Relaxed structures from a DFT study of interstitial Cu at the perfect basal screw dislocation in GaN (P63mc)

They can include metastable forms and reference structures, such as a clean host or a free molecule. Learned potentials proposed many of the starting structures, and made any amorphous part.

The defect in the perfect supercell (CuGa288N288, charge +3), relaxed in r2SCAN:
577
Lattice="16.5425 -15.5511 0 16.5425 15.5511 0 0 0 12.7345" pbc="T T T"
N 18.36 -13.59 0.045
Ga 14.676 -12.957 0.017
N 14.703 -11.007 0.003
N 20.227 -10.968 0.012
Ga 12.859 -10.367 0.003
Ga 18.375 -10.348 0.013
N 12.868 -8.416 0.003
N 18.382 -8.408 0.003
N 23.897 -8.414 0.002
Ga 9.194 -7.781 0.003
Ga 14.702 -7.768 0.006
Ga 20.222 -7.766 0.004
N 9.197 -5.828 0.002
N 14.708 -5.82 0.002
N 20.221 -5.819 0.001
N 25.733 -5.825 0.001
Ga 7.36 -5.196 0.004
Ga 12.869 -5.184 0.001
Ga 18.382 -5.179 0.001
Ga 23.896 -5.181 0.001
N 7.364 -3.242 0.007
N 12.872 -3.233 0.002
N 18.383 -3.23 0.002
N 23.894 -3.231 0.002
N 29.405 -3.235 0.002
Ga 3.683 -2.626 0.009
Ga 9.204 -2.6 0.004
Ga 14.71 -2.592 0.002
Ga 20.221 -2.59 0.003
Ga 25.731 -2.593 0.003
N 3.685 -0.659 0.011
N 9.207 -0.646 0.003
N 14.711 -0.641 0.001
N 20.22 -0.639 0.001
N 25.73 -0.642 0.002
N 31.242 -0.644 0.004
Ga 7.379 -0.008 0.013
Ga 12.874 -0.003 0
Ga 18.383 0.001 0
Ga 23.893 -0.001 0.001
Ga 29.398 -0.007 0.003
N 7.369 1.947 0.008
N 12.872 1.949 0.001
N 29.396 1.947 0.005
N 18.382 1.952 0.001
N 23.893 1.951 0.002
Ga 9.212 2.59 0.005
Ga 14.71 2.59 0.002
Ga 20.22 2.591 0.003
Ga 25.729 2.589 0.003
N 9.195 4.541 0.001
N 14.707 4.542 0.001
N 20.22 4.544 0.001
N 25.733 4.542 0.002
Ga 7.363 5.189 0.004
Ga 12.87 5.181 0
Ga 18.382 5.182 0
Ga 23.895 5.181 0.001
N 12.866 7.132 0.001
N 18.382 7.135 0.002
N 23.898 7.133 0.002
Ga 9.195 7.776 0.002
Ga 14.704 7.769 0.002
Ga 20.221 7.77 0.003
N 14.702 9.721 0.001
N 20.221 9.726 0.002
Ga 12.863 10.362 0.001
Ga 18.381 10.354 0.003
N 18.38 12.315 0.006
Ga 14.698 12.949 0.004
Ga 1.8 -0.095 0.069
Ga 3.746 2.681 0.114
N 15.614 -13.604 1.597
Ga 17.437 -12.95 1.635
N 11.946 -11.01 1.595
N 17.46 -11.007 1.597
Ga 15.617 -10.362 1.596
Ga 21.155 -10.338 1.615
N 10.112 -8.418 1.595
N 15.626 -8.414 1.594
N 21.143 -8.4 1.598
Ga 11.949 -7.777 1.596
Ga 17.462 -7.768 1.597
Ga 22.984 -7.767 1.596
N 6.438 -5.829 1.595
N 11.953 -5.826 1.594
N 17.464 -5.82 1.594
N 22.978 -5.819 1.593
Ga 10.115 -5.189 1.593
Ga 15.626 -5.181 1.594
Ga 21.14 -5.18 1.593
Ga 26.651 -5.186 1.593
N 4.603 -3.241 1.599
N 10.118 -3.236 1.595
N 15.628 -3.231 1.594
N 21.138 -3.23 1.594
N 26.649 -3.234 1.594
Ga 6.443 -2.603 1.596
Ga 11.956 -2.596 1.595
Ga 17.465 -2.59 1.594
Ga 22.976 -2.591 1.594
Ga 28.485 -2.597 1.595
N 0.894 -0.668 1.631
N 6.442 -0.644 1.593
N 11.958 -0.643 1.594
N 17.465 -0.639 1.593
N 22.975 -0.64 1.593
N 28.485 -0.644 1.594
Ga 4.608 -0.013 1.603
Ga 10.123 -0.005 1.596
Ga 15.628 -0.001 1.592
Ga 21.138 0 1.592
Ga 26.646 -0.004 1.593
Ga 32.143 -0.009 1.602
N 4.623 1.946 1.628
N 10.12 1.948 1.595
N 26.646 1.949 1.595
N 15.628 1.951 1.593
N 21.137 1.952 1.593
Ga 6.467 2.594 1.608
Ga 11.959 2.589 1.595
Ga 17.465 2.591 1.594
Ga 22.975 2.59 1.595
Ga 28.479 2.589 1.598
N 6.439 4.544 1.594
N 11.952 4.541 1.592
N 17.464 4.543 1.592
N 22.977 4.543 1.593
Ga 10.116 5.183 1.593
Ga 15.626 5.18 1.592
Ga 21.139 5.181 1.592
Ga 26.65 5.181 1.594
N 10.111 7.133 1.593
N 15.624 7.133 1.593
N 21.14 7.134 1.594
Ga 11.949 7.772 1.594
Ga 17.462 7.769 1.595
Ga 22.979 7.769 1.595
N 11.946 9.724 1.593
N 17.46 9.724 1.595
Ga 15.618 10.354 1.594
Ga 21.143 10.354 1.596
N 15.615 12.309 1.595
Ga 17.451 12.922 1.61
N 18.385 -13.605 3.192
Ga 14.691 -12.961 3.193
N 14.704 -11.01 3.186
N 20.221 -11.006 3.186
Ga 12.863 -10.368 3.186
Ga 18.383 -10.36 3.19
N 12.869 -8.418 3.186
N 18.384 -8.413 3.186
N 23.897 -8.415 3.186
Ga 9.193 -7.78 3.187
Ga 14.705 -7.775 3.188
Ga 20.22 -7.765 3.19
N 9.195 -5.827 3.185
N 14.709 -5.824 3.185
N 20.22 -5.818 3.186
N 25.732 -5.825 3.185
Ga 7.358 -5.19 3.185
Ga 12.87 -5.186 3.185
Ga 18.382 -5.179 3.185
Ga 23.896 -5.182 3.185
N 7.359 -3.236 3.186
N 12.873 -3.234 3.185
N 18.383 -3.229 3.185
N 23.893 -3.231 3.186
N 29.404 -3.237 3.186
Ga 3.679 -2.604 3.188
Ga 9.199 -2.598 3.186
Ga 14.71 -2.593 3.186
Ga 20.221 -2.59 3.186
Ga 25.731 -2.594 3.186
N 3.677 -0.645 3.186
N 9.199 -0.645 3.185
N 14.711 -0.641 3.185
N 20.22 -0.639 3.185
N 25.729 -0.642 3.185
N 31.236 -0.647 3.19
Ga 1.84 -0.009 3.2
Ga 7.365 -0.008 3.188
Ga 12.875 -0.003 3.184
Ga 18.383 0 3.184
Ga 23.892 -0.001 3.184
Ga 29.397 -0.006 3.187
N 7.368 1.947 3.192
N 12.874 1.949 3.185
N 29.403 1.948 3.187
N 18.382 1.952 3.185
N 23.892 1.951 3.186
Ga 3.68 2.594 3.207
Ga 9.207 2.589 3.189
Ga 14.711 2.59 3.186
Ga 20.22 2.591 3.186
Ga 25.728 2.589 3.187
N 9.196 4.541 3.185
N 14.708 4.541 3.184
N 20.22 4.543 3.185
N 25.733 4.541 3.186
Ga 7.363 5.186 3.188
Ga 12.87 5.18 3.184
Ga 18.382 5.18 3.184
Ga 23.895 5.18 3.185
N 12.867 7.132 3.185
N 18.382 7.133 3.185
N 23.898 7.133 3.186
Ga 9.194 7.775 3.186
Ga 14.705 7.769 3.187
Ga 20.221 7.768 3.187
N 14.702 9.722 3.186
N 20.221 9.722 3.186
Ga 12.863 10.361 3.185
Ga 18.383 10.353 3.187
N 18.385 12.308 3.191
Ga 14.696 12.949 3.189
N 15.621 -13.604 4.777
Ga 17.454 -12.96 4.778
N 11.947 -11.01 4.777
N 17.462 -11.009 4.777
Ga 15.621 -10.366 4.777
Ga 21.145 -10.362 4.777
N 10.112 -8.418 4.777
N 15.626 -8.417 4.777
N 21.14 -8.414 4.777
Ga 11.949 -7.778 4.778
Ga 17.462 -7.772 4.778
Ga 22.98 -7.773 4.777
N 6.437 -5.827 4.777
N 11.952 -5.826 4.777
N 17.465 -5.822 4.777
N 22.976 -5.823 4.777
Ga 10.114 -5.188 4.776
Ga 15.626 -5.183 4.776
Ga 21.14 -5.178 4.776
Ga 26.651 -5.187 4.776
N 4.6 -3.236 4.777
N 10.117 -3.236 4.777
N 15.628 -3.232 4.777
N 21.138 -3.229 4.777
N 26.648 -3.235 4.777
Ga 6.44 -2.6 4.777
Ga 11.955 -2.596 4.777
Ga 17.465 -2.59 4.778
Ga 22.976 -2.591 4.778
Ga 28.484 -2.598 4.778
N 0.913 -0.648 4.776
N 6.439 -0.645 4.776
N 11.956 -0.643 4.776
N 17.466 -0.639 4.776
N 22.975 -0.64 4.777
N 28.481 -0.645 4.777
Ga 4.604 -0.01 4.777
Ga 10.12 -0.006 4.775
Ga 15.629 -0.001 4.775
Ga 21.137 0 4.776
Ga 26.644 -0.003 4.776
Ga 32.158 -0.008 4.776
N 4.606 1.946 4.777
N 10.121 1.947 4.777
N 26.647 1.949 4.777
N 15.628 1.951 4.777
N 21.137 1.952 4.777
Ga 6.446 2.59 4.777
Ga 11.959 2.589 4.777
Ga 17.465 2.59 4.778
Ga 22.974 2.59 4.778
Ga 28.481 2.589 4.778
N 6.437 4.542 4.776
N 11.952 4.541 4.776
N 17.464 4.542 4.777
N 22.977 4.542 4.777
Ga 10.117 5.182 4.776
Ga 15.626 5.18 4.775
Ga 21.139 5.18 4.776
Ga 26.65 5.181 4.776
N 10.111 7.133 4.777
N 15.624 7.131 4.777
N 21.14 7.132 4.777
Ga 11.949 7.772 4.777
Ga 17.462 7.768 4.778
Ga 22.979 7.771 4.778
N 11.945 9.724 4.777
N 17.46 9.72 4.777
Ga 15.622 10.358 4.776
Ga 21.142 10.359 4.776
N 15.621 12.313 4.777
Ga 17.459 12.946 4.778
Ga 3.679 2.594 6.348
N 18.384 -13.605 6.362
Ga 14.69 -12.961 6.362
N 14.704 -11.01 6.368
N 20.221 -11.006 6.368
Ga 12.863 -10.368 6.367
Ga 18.382 -10.36 6.364
N 12.869 -8.418 6.369
N 18.384 -8.413 6.369
N 23.897 -8.416 6.368
Ga 9.193 -7.78 6.369
Ga 14.705 -7.775 6.369
Ga 20.22 -7.765 6.365
N 9.195 -5.827 6.368
N 14.709 -5.824 6.368
N 20.22 -5.818 6.368
N 25.732 -5.825 6.368
Ga 7.358 -5.19 6.367
Ga 12.87 -5.186 6.367
Ga 18.382 -5.179 6.367
Ga 23.896 -5.182 6.367
N 7.359 -3.236 6.367
N 12.873 -3.234 6.368
N 18.383 -3.229 6.369
N 23.893 -3.231 6.369
N 29.404 -3.237 6.368
Ga 3.679 -2.604 6.367
Ga 9.199 -2.599 6.368
Ga 14.71 -2.593 6.369
Ga 20.221 -2.59 6.37
Ga 25.731 -2.594 6.37
N 3.677 -0.645 6.367
N 9.199 -0.645 6.367
N 14.711 -0.641 6.368
N 20.22 -0.639 6.369
N 25.729 -0.642 6.369
N 31.235 -0.647 6.363
Ga 1.84 -0.009 6.352
Ga 7.365 -0.008 6.364
Ga 12.875 -0.003 6.366
Ga 18.383 0 6.368
Ga 23.892 -0.001 6.368
Ga 29.397 -0.006 6.366
N 7.368 1.946 6.363
N 12.873 1.949 6.368
N 29.401 1.948 6.367
N 18.382 1.952 6.369
N 23.892 1.951 6.369
Ga 9.207 2.589 6.365
Ga 14.711 2.59 6.37
Ga 20.22 2.591 6.37
Ga 25.728 2.589 6.37
N 9.196 4.541 6.367
N 14.708 4.541 6.368
N 20.22 4.543 6.369
N 25.733 4.541 6.369
Ga 7.363 5.186 6.364
Ga 12.87 5.181 6.367
Ga 18.382 5.18 6.367
Ga 23.895 5.181 6.367
N 12.867 7.132 6.369
N 18.382 7.133 6.369
N 23.898 7.132 6.369
Ga 9.194 7.775 6.369
Ga 14.705 7.769 6.369
Ga 20.221 7.768 6.369
N 14.702 9.722 6.367
N 20.221 9.722 6.367
Ga 12.863 10.361 6.367
Ga 18.383 10.353 6.365
N 18.385 12.308 6.363
Ga 14.696 12.949 6.367
Ga 17.434 -12.951 7.921
Ga 21.155 -10.339 7.938
N 0.893 -0.669 7.921
Ga 4.608 -0.013 7.949
N 4.622 1.946 7.926
Ga 6.466 2.594 7.948
Ga 17.45 12.922 7.945
N 15.612 -13.604 7.956
N 11.946 -11.01 7.959
N 17.46 -11.006 7.957
Ga 15.617 -10.362 7.957
N 10.112 -8.418 7.96
N 15.626 -8.414 7.961
N 21.143 -8.401 7.957
Ga 11.949 -7.777 7.96
Ga 17.461 -7.768 7.958
Ga 22.984 -7.767 7.959
N 6.438 -5.829 7.959
N 11.953 -5.826 7.96
N 17.464 -5.82 7.96
N 22.978 -5.82 7.96
Ga 10.115 -5.189 7.958
Ga 15.626 -5.181 7.958
Ga 21.14 -5.18 7.959
Ga 26.651 -5.186 7.959
N 4.603 -3.241 7.956
N 10.118 -3.236 7.958
N 15.628 -3.231 7.96
N 21.138 -3.23 7.961
N 26.649 -3.234 7.961
Ga 6.443 -2.603 7.958
Ga 11.956 -2.596 7.96
Ga 17.465 -2.59 7.961
Ga 22.976 -2.591 7.962
Ga 28.485 -2.597 7.961
N 6.442 -0.644 7.959
N 11.957 -0.643 7.958
N 17.465 -0.639 7.96
N 22.975 -0.64 7.961
N 28.485 -0.644 7.96
Ga 10.123 -0.006 7.955
Ga 15.628 -0.001 7.959
Ga 21.138 0 7.96
Ga 26.646 -0.003 7.96
Ga 32.142 -0.008 7.95
N 10.119 1.948 7.958
N 26.646 1.949 7.96
N 15.627 1.951 7.96
N 21.138 1.952 7.961
Ga 11.958 2.589 7.96
Ga 17.465 2.591 7.962
Ga 22.975 2.59 7.962
Ga 28.479 2.589 7.958
N 6.439 4.544 7.959
N 11.951 4.541 7.96
N 17.464 4.543 7.96
N 22.977 4.543 7.961
Ga 10.116 5.182 7.958
Ga 15.626 5.18 7.959
Ga 21.139 5.181 7.96
Ga 26.65 5.181 7.959
N 10.11 7.133 7.96
N 15.624 7.133 7.96
N 21.14 7.134 7.961
Ga 11.949 7.772 7.961
Ga 17.462 7.769 7.961
Ga 22.98 7.769 7.961
N 11.946 9.724 7.96
N 17.46 9.724 7.959
Ga 15.618 10.354 7.959
Ga 21.144 10.354 7.956
N 15.614 12.309 7.959
Ga 3.747 2.68 9.443
N 18.355 -13.591 9.506
Ga 14.676 -12.957 9.538
N 20.227 -10.968 9.542
Ga 18.375 -10.349 9.54
Ga 14.702 -7.768 9.55
Ga 7.36 -5.196 9.548
N 7.364 -3.242 9.546
Ga 3.683 -2.626 9.546
N 3.684 -0.659 9.543
N 9.207 -0.646 9.549
Ga 1.798 -0.097 9.482
Ga 7.379 -0.008 9.539
N 7.366 1.947 9.547
Ga 9.211 2.59 9.55
Ga 7.363 5.189 9.547
Ga 18.381 10.354 9.55
N 18.379 12.316 9.548
N 14.703 -11.007 9.551
Ga 12.859 -10.367 9.55
N 12.868 -8.416 9.552
N 18.382 -8.408 9.552
N 23.897 -8.414 9.552
Ga 9.194 -7.781 9.553
Ga 20.222 -7.766 9.552
N 9.197 -5.829 9.552
N 14.708 -5.82 9.551
N 20.221 -5.819 9.552
N 25.733 -5.825 9.552
Ga 12.869 -5.184 9.551
Ga 18.382 -5.179 9.551
Ga 23.896 -5.181 9.551
N 12.872 -3.233 9.552
N 18.383 -3.23 9.553
N 23.894 -3.231 9.553
N 29.405 -3.235 9.553
Ga 9.203 -2.6 9.55
Ga 14.71 -2.592 9.553
Ga 20.221 -2.59 9.553
Ga 25.732 -2.593 9.554
N 14.711 -0.641 9.551
N 20.22 -0.639 9.552
N 25.731 -0.642 9.553
N 31.242 -0.644 9.55
Ga 12.874 -0.003 9.55
Ga 18.383 0.001 9.551
Ga 23.893 -0.001 9.552
Ga 29.398 -0.006 9.551
N 12.872 1.949 9.552
N 29.396 1.947 9.55
N 18.383 1.952 9.553
N 23.893 1.951 9.553
Ga 14.71 2.59 9.553
Ga 20.22 2.591 9.554
Ga 25.729 2.589 9.553
N 9.195 4.541 9.551
N 14.707 4.542 9.552
N 20.22 4.544 9.552
N 25.733 4.541 9.552
Ga 12.87 5.181 9.551
Ga 18.382 5.182 9.551
Ga 23.895 5.181 9.552
N 12.866 7.132 9.552
N 18.382 7.135 9.553
N 23.898 7.133 9.553
Ga 9.195 7.776 9.553
Ga 14.704 7.769 9.553
Ga 20.221 7.77 9.553
N 14.702 9.722 9.552
N 20.221 9.726 9.552
Ga 12.863 10.362 9.551
Ga 14.698 12.949 9.552
N 15.58 -13.604 11.144
Ga 17.331 -12.871 11.147
N 11.948 -11.01 11.144
N 17.451 -10.969 11.144
Ga 15.596 -10.339 11.143
Ga 21.155 -10.348 11.143
N 10.113 -8.419 11.145
N 15.621 -8.402 11.145
N 21.141 -8.408 11.144
Ga 11.949 -7.777 11.145
Ga 17.462 -7.767 11.145
Ga 22.983 -7.768 11.145
N 6.44 -5.827 11.144
N 11.953 -5.825 11.144
N 17.464 -5.82 11.144
N 22.977 -5.821 11.144
Ga 10.115 -5.189 11.143
Ga 15.625 -5.181 11.143
Ga 21.14 -5.179 11.143
Ga 26.651 -5.186 11.143
N 4.606 -3.236 11.144
N 10.117 -3.236 11.144
N 15.627 -3.231 11.144
N 21.138 -3.229 11.145
N 26.649 -3.234 11.145
Ga 6.46 -2.628 11.145
Ga 11.955 -2.595 11.145
Ga 17.465 -2.59 11.145
Ga 22.976 -2.591 11.145
Ga 28.486 -2.597 11.145
N 0.907 -0.658 11.144
N 6.487 -0.668 11.144
N 11.957 -0.643 11.143
N 17.465 -0.639 11.144
N 22.975 -0.639 11.144
N 28.486 -0.643 11.144
Ga 4.68 -0.096 11.144
Ga 10.122 -0.006 11.143
Ga 15.628 -0.001 11.143
Ga 21.138 0.001 11.143
Ga 26.647 -0.003 11.144
Ga 32.149 -0.012 11.144
Cu 2.76 1.36 11.141
N 10.117 1.948 11.144
N 26.647 1.949 11.145
N 4.65 1.961 11.146
N 15.627 1.951 11.144
N 21.138 1.952 11.145
Ga 6.491 2.6 11.147
Ga 11.958 2.589 11.144
Ga 17.465 2.591 11.145
Ga 22.975 2.591 11.146
Ga 28.48 2.59 11.145
N 6.441 4.544 11.144
N 11.951 4.54 11.143
N 17.464 4.543 11.144
N 22.977 4.543 11.144
Ga 10.115 5.183 11.143
Ga 15.626 5.181 11.143
Ga 21.139 5.182 11.143
Ga 26.65 5.181 11.144
N 10.11 7.133 11.144
N 15.624 7.133 11.144
N 21.14 7.135 11.145
Ga 11.949 7.772 11.145
Ga 17.462 7.77 11.145
Ga 22.98 7.77 11.145
N 11.946 9.725 11.144
N 17.461 9.726 11.144
Ga 15.618 10.355 11.143
Ga 21.144 10.354 11.143
N 15.616 12.311 11.144
Ga 17.453 12.925 11.145
